Calculated properties

Co3 Li2 O8 V1 [R-3m, No. 166]; r2SCAN+U; net spin moment 0.00 Bohr magnetons per atom
maricite NaNiPO4; DFT-r2SCAN; net spin moment 0.00 Bohr magnetons per atom
F4 Fe1 Na2 [Pbam, No. 55]; r2SCAN+U (remark: the magnetic order is undecided); net spin moment 0.57 Bohr magnetons per atom
F5 Mn2 [C2/c, No. 15]; r2SCAN+U+rVV10; net spin moment 1.29 Bohr magnetons per atom
Sc2FeRu5B2 [P4/mbm]; DFT-r2SCAN; net spin moment 0.00 Bohr magnetons per atom
B2 Be1 O7 Y2 [P-421m, No. 113]; DFT-r2SCAN; net spin moment 0.00 Bohr magnetons per atom
Ni1 Ta2 [I4/mmm, No. 139]; DFT-PBE; net spin moment 0.00 Bohr magnetons per atom
Li2 P1 Se3 [P-31m, No. 162]; DFT-PBE; net spin moment 0.00 Bohr magnetons per atom
B1 GdAs; DFT-PBE; net spin moment 3.50 Bohr magnetons per atom
Mg8 Mn3 O11 [R-3m, No. 166]; r2SCAN+U; net spin moment 0.00 Bohr magnetons per atom
VMo3O6 [Pc]; DFT-r2SCAN; net spin moment 0.00 Bohr magnetons per atom
Cs4NiAl3O8 [P-4]; DFT-r2SCAN; net spin moment 0.00 Bohr magnetons per atom
half-Heusler VRuSb; DFT-PBE; net spin moment 0.00 Bohr magnetons per atom
Mn5 O8 [C2/m, No. 12]; r2SCAN+U; net spin moment 0.00 Bohr magnetons per atom
zinc-blende CuCl [F-43m, No. 216]; DFT-HSE06; net spin moment 0.00 Bohr magnetons per atom
Ba2FeAlO6 [P63mc]; r2SCAN+U; net spin moment 0.00 Bohr magnetons per atom
Mn2 P1 [P4/nmm, No. 129]; DFT-r2SCAN; net spin moment 0.00 Bohr magnetons per atom
Ge2 Lu3 O14 Sb1 Zn3 [P321, No. 150]; DFT-HSE06; net spin moment 0.00 Bohr magnetons per atom
TlCrTe2 [P-3m1]; DFT-r2SCAN; net spin moment 0.76 Bohr magnetons per atom
Cl6 Li1 Mn1 W1 [R3, No. 146]; r2SCAN+U (remark: the magnetic order is undecided); net spin moment 0.22 Bohr magnetons per atom
K3AuCl2 [I4/mmm]; r2SCAN+rVV10; net spin moment 0.00 Bohr magnetons per atom
Cu1 K1 Nb2 S4 [R3m, No. 160]; DFT-r2SCAN; net spin moment 0.00 Bohr magnetons per atom
Hg5 In1 Sr1 [I-4m2, No. 119]; DFT-r2SCAN; net spin moment 0.00 Bohr magnetons per atom
Mg15 Pm1 Sn8 [F-43m, No. 216]; DFT-r2SCAN (remark: 4f moments left out); net spin moment 0.00 Bohr magnetons per atom
Sr2TiGeO6 [Fm-3m]; DFT-r2SCAN; net spin moment 0.00 Bohr magnetons per atom
Hf1 Sc1 Te2 [P63/mmc, No. 194]; DFT-r2SCAN; net spin moment 0.00 Bohr magnetons per atom
Ag3 Bi1 Cl6 [R-3, No. 148]; r2SCAN+rVV10; net spin moment 0.00 Bohr magnetons per atom
Be1 Li3 O3 Rb1 [P21, No. 4]; DFT-r2SCAN; net spin moment 0.00 Bohr magnetons per atom
Br2 Mn1 [Cm, No. 8]; r2SCAN+rVV10; net spin moment 0.83 Bohr magnetons per atom
Hg2Cd5S6Cl2 [Imm2]; r2SCAN+rVV10; net spin moment 0.00 Bohr magnetons per atom
B1 Cr3 O6 [Pnma, No. 62]; r2SCAN+U; net spin moment 0.00 Bohr magnetons per atom
Ba1 Br4 Pb1 [Pmn21, No. 31]; r2SCAN+rVV10; net spin moment 0.00 Bohr magnetons per atom